Formula  Case  Functional  Remark  Result
perovskite BaZrO3 with 1 Nb for Zr and 1 N for O in 8 formula units  lowest arrangement found, stress-free, space group P4, pseudocubic axes a ≤ b ≤ c, single domain at 0 K and fixed strain  DFT-PBEsol  the same calculation in r2SCAN+rVV10 missed its lab check; a very soft mode makes the permittivity uncertain along one axis  mean static permittivity 63.6; static permittivity along a 70.5; static permittivity along b 70.5; static permittivity along c 49.7
(Sc, V) co-doped monoclinic Hf0.5Zr0.5O2 (P21/c) with 9.38% Sc and 9.38% V on the cation sites  stress-free, Hf13Zr13Sc3V3O64 SQS supercell, one configuration  r2SCAN+rVV10  -  mean static permittivity (at fixed strain) 22.2; lowest principal static permittivity (at fixed strain) 16.9; middle principal static permittivity (at fixed strain) 23.6; highest principal static permittivity (at fixed strain) 26.0
polar o-ZrO2 co-doped with cation-site V (3.12%) and anion-site N (1.56%)  stress-free, Zr31VO63N SQS supercell, one configuration  DFT (LDA)  -  mean static permittivity (at fixed strain) 26.7; static permittivity along the long axis a (at fixed strain) 22.4; static permittivity along b (at fixed strain) 28.6; static permittivity along the polar axis c (at fixed strain) 29.0
charge-compensated Sc-doped tetragonal Hf0.25Zr0.75O2 (P42/nmc) with Sc on 12.5% of cation sites and vacancies on 3.12% of O sites  stress-free, Zr21Hf7Sc4O62 SQS supercell, one configuration  hybrid DFT (HSE06)  the same calculation in r2SCAN+rVV10 missed its lab check  mean static permittivity (at fixed strain) 39.6; lowest principal static permittivity (at fixed strain) 21.9; middle principal static permittivity (at fixed strain) 42.5; highest principal static permittivity (at fixed strain) 54.4
polar orthorhombic Hf0.75Zr0.25O2 with Si substituting for 3.12% of the cations  stress-free, Hf23Zr8SiO64 SQS supercell, one configuration  r2SCAN+rVV10  -  mean static permittivity (at fixed strain) 23.4; static permittivity along the long axis a (at fixed strain) 20.0; static permittivity along b (at fixed strain) 26.4; static permittivity along the polar axis c (at fixed strain) 23.8
polar o-Hf0.5Zr0.5O2 co-doped with cation-site La (3.12%) and anion-site H (1.56%)  stress-free, Zr16Hf15LaO63H SQS supercell, one configuration  r2SCAN+rVV10  -  mean static permittivity (at fixed strain) 23.1; static permittivity along the long axis a (at fixed strain) 20.2; static permittivity along b (at fixed strain) 24.8; static permittivity along the polar axis c (at fixed strain) 24.5
Sc,Mo-codoped polar orthorhombic ZrO2 (Pca2₁) with 12.5% Sc and 6.25% Mo on the cation sites  stress-free, Zr26Sc4Mo2O64 SQS supercell, one configuration  DFT (r2SCAN)  -  mean static permittivity (at fixed strain) 27.9; static permittivity along the long axis a (at fixed strain) 21.5; static permittivity along b (at fixed strain) 30.3; static permittivity along the polar axis c (at fixed strain) 31.9
monoclinic (P21/c) HfO2 with Sc on 6.25% of the cation sites and Mo on 3.12% of the cation sites  stress-free, one quasi-random Hf29Sc2MoO64 cell  DFT-PBEsol  -  mean static permittivity (at fixed strain) 19.1; lowest principal static permittivity (at fixed strain) 15.4; middle principal static permittivity (at fixed strain) 19.7; highest principal static permittivity (at fixed strain) 22.1
tetragonal (P42/nmc) HfO2 with Ca on 6.25% of the cation sites and Nb on 12.5% of the cation sites  stress-free, one quasi-random Hf26Nb4Ca2O64 cell  DFT-PBEsol  the same calculation in r2SCAN+rVV10 missed its lab check; the tetragonal cell is distorted, and is tetragonal only on average; the cell is held, and may deform if free  mean static permittivity (at fixed strain) 37.2; lowest principal static permittivity (at fixed strain) 19.1; middle principal static permittivity (at fixed strain) 44.3; highest principal static permittivity (at fixed strain) 48.4
perovskite CaTiO3 with 1 Mg for Ti and 2 Nb for Ti in 8 formula units  lowest arrangement found, stress-free, space group P1, pseudocubic axes a ≤ b ≤ c, single domain at 0 K and fixed strain  r2SCAN+rVV10 with PBEsol's Born charges and ε∞  this method missed its lab check; the cell is polar, so this may be a frozen ferroelectric's response; r2SCAN+rVV10 overestimates undoped CaTiO3's permittivity  mean static permittivity 154; static permittivity along a 155; static permittivity along b 212; static permittivity along c 95.4
tetragonal (P42/nmc) Hf0.25Zr0.75O2 with Ti on 6.25% of the cation sites  stress-free, one quasi-random Zr23Hf7Ti2O64 cell  DFT (r2SCAN)  the same calculation in r2SCAN+rVV10 missed its lab check; the cell is held, and may deform if free  mean static permittivity (at fixed strain) 64.3; lowest principal static permittivity (at fixed strain) 18.4; middle principal static permittivity (at fixed strain) 77.2; highest principal static permittivity (at fixed strain) 97.2
perovskite-type SrZrO3 co-doped on the Zr sublattice with 1 Sc and 1 Ta per 8 formula units  lowest-energy configuration found, zero stress, SG P-1, pseudocubic a ≤ b ≤ c, single-domain, 0 K, strain held fixed  DFT (LDA)  the same calculation in r2SCAN+rVV10 missed its lab check  mean static permittivity 34.1; static permittivity along a 34.8; static permittivity along b 34.4; static permittivity along c 33.2